Simulation summary

According to PBEsol + spin-orbit coupling, BaPtSi3 (I4mm) has a ρ(300 K) of 25.0 micro-ohm cm.